First-principles data

formula  symmetry  system  method  remark  result
aqueous cleavage of the Hf-O bond of Hf(OH)3-OTi(OH)3 (a cluster model of doped or mixed HfO2) by F⁻  -  3 extra explicit H2O, [etchant] = 1 M, incoming ligand coordinates to the metal first  LC-ωPBE-D3(BJ)/SMD//B3LYP-D4  this method missed its lab check; includes the metal's uptake of water; the metal may hold too few waters; forms with a further bridge, which can be much lower, were left out  Gibbs free energy of the reactant complex relative to the separated reactants at 25 °C -50.3 kJ/mol; activation free energy from the separated reactants to the first transition state (Hf–F bond formation) at 25 °C -2.0 kJ/mol; free energy of intermediate 1 (bond not yet cleaved, new ligand other than water bound to the metal) at 25 °C with respect to the separated reactants -68.5 kJ/mol; relative free energy of the second transition structure (H transfer) at 25 °C, with the sum of the isolated reactants set to zero -20.1 kJ/mol; relative Gibbs energy ΔG of INT2 (bond uncleaved, incoming non-water group bound to the metal, 25 °C, separated reactants as zero) -51.7 kJ/mol; ΔG(TS3, Hf–O cleavage) vs. separated reactants at 25 °C -7.4 kJ/mol
the reaction Ru(CH2CHCH2)2(cod)(g) + 28 N2O(g) → Ru(s) + 14 CO2(g) + 11 H2(g) + 28 N2(g)  -  cod: 1,5-cyclooctadiene  RPBE//rev-vdW-DF2  this method missed its lab check, putting depositions too far uphill  reaction energy without zero-point or thermal corrections -66.01 eV; Δ$_{r}$G at 200 °C, p$_{i}$ = 1 bar for every gas -85.49 eV; Δ$_{r}$G at 300 °C, p$_{i}$ = 1 bar for every gas -88.87 eV; Δ$_{r}$G at 400 °C, p$_{i}$ = 1 bar for every gas -92.33 eV
Si2N2O  Cmc21  Al on Si's site, net spin 1 μB at charge 0 and 0 μB at charge -1  DD-r²SCAN  the carrier changes its orbital on the way; from an extrapolated curve; such barriers missed their lab check, and real ones can be far lower  classical thermal barrier for hole capture from the 1D configuration-coordinate model, starting charge state -1 0.09 eV
gas-phase dissociative electron attachment e⁻ + Ga(SiMe3)Cl2 → GaCl2⁻ + SiMe3  -  -  PBE0-D3(BJ)//ωB97X-D3(BJ)  not checked against measurements  0 K thermochemical threshold energy 0.08 eV
amorphous Al2O3 between W(110) electrodes with 6.2 more O per nm²  -  W atom (bonded to 14 W at 2.71 to 3.20 Å; 4.4 Å into the electrode from the electrode's outer plane) in a stack  LAK ΔSCF on r²SCAN geometries  atoms' shifts narrowly missed their lab check; one small model of the interface; the stack has a lower, rebuilt form  BE(W 4f7/2) from the Fermi level after calibration against a single measured line 31.20 eV; W 4f core-level shift relative to the mean binding energy inside the electrode 0.01 eV
model 2 of the SiO$_{2}$/Si(001) interface  -  Si dangling bond (backed by three Si, a centre of the Pb family) near the interface, 1.2 Å into the Si from interface 2, total charge 0, reaction: Si-H + H′2 → Si-H′ + HH′  RPBE  one path at one site in one model; the same calculation in HSE06 missed its lab check  reverse barrier 2.37 eV
gallium zinc oxide (amorphous, 2 Ga per 1 Zn)  -  O atom (bonded to 2 Ga and 1 Zn; 3.03 Å from the defect) at an O vacancy holding two H (charge +2; as one H on metal and a hydroxyl; the missing O was bonded to 3 Ga; nearest metals Ga at 1.6 Å, Ga at 2.0 Å, Ga at 2.3 Å, Zn at 3.1 Å and Ga at 3.2 Å)  HSE06 on r²SCAN geometries  such values missed their lab check; a learned potential made the glass; the sign means little, as η is near 1  ¹⁷O C_Q -4.91 MHz
the reaction PH3* → PH2* + H* on Al-terminated RuAl(100)  -  -  optB88-vdW//rev-vdW-DF2  not checked against measurements  Δ$_{r}$E for separately adsorbed species -0.67 eV